DFT results

| crystal | symmetry | method | result |
|---|---|---|---|
| C₁₂H₈CaN₂O₆ | P2₁/c | r2SCAN+rVV10 | electron density of states mass 2.8 m_e; effective density of conduction states at 300 K 1.2e+20 per cm³; distance to the next conduction band 0.06 eV; hole mass 4.5 m_e; hole density of states mass 4.0 m_e; effective density of valence states at 300 K 2e+20 per cm³ |
| Rb₂S₄SrU | P2/m | r2SCAN+rVV10 | electron density of states mass 2.3 m_e; effective density of conduction states at 300 K 9e+19 per cm³; distance to the next conduction band of its spin 0.16 eV; distance to the conduction bottom of the other spin 0.90 eV; hole mass 3.0 m_e; hole density of states mass 3.1 m_e |
| FeH3C4PO4 | Cc | r2SCAN+rVV10 | electron density of states mass 13 m_e; effective density of conduction states at 300 K 1.2e+21 per cm³; distance to the next conduction band 0.00 eV; hole mass 26 m_e; hole density of states mass 19 m_e; effective density of valence states at 300 K 2.1e+21 per cm³ |
| BaLiNdS₃ | Pnma | r2SCAN+rVV10 | electron density of states mass 0.52 m_e; effective density of conduction states at 300 K 9.5e+18 per cm³; distance to the next conduction band 0.52 eV; hole mass 1.4 m_e; hole density of states mass 2.3 m_e; effective density of valence states at 300 K 8.6e+19 per cm³ |
| AsLa₄N₂Te₂ | C2/m | r2SCAN+rVV10 | electron density of states mass 5.9 m_e; effective density of conduction states at 300 K 3.6e+20 per cm³; distance to the next conduction band of its spin 0.68 eV; hole mass 4.2 m_e; hole density of states mass 6.4 m_e; effective density of valence states at 300 K 4.1e+20 per cm³ |
| Al₂La₄O₉ | P2₁/c | r2SCAN meta-GGA | electron density of states mass 0.62 m_e; effective density of conduction states at 300 K 1.2e+19 per cm³; distance to the next conduction band 0.49 eV; hole mass 9.1 m_e; hole density of states mass 11 m_e; effective density of valence states at 300 K 9.5e+20 per cm³ |
| Li3Ni4SbO8 | C2/m | r2SCAN+U | electron density of states mass 0.31 m_e; effective density of conduction states at 300 K 4.3e+18 per cm³; distance to the next conduction band of its spin 0.89 eV; distance to the conduction bottom of the other spin 0.08 eV; hole mass 1.8 m_e; hole density of states mass 1.4 m_e |
| C₈H₂₄O₄P₂S | P4₂/nmc | r2SCAN+rVV10 | electron density of states mass 4.6 m_e; effective density of conduction states at 300 K 2.4e+20 per cm³; distance to the next conduction band 0.00 eV; hole density of states mass 36 m_e; effective density of valence states at 300 K 5.4e+21 per cm³; distance to the next valence band 0.00 eV |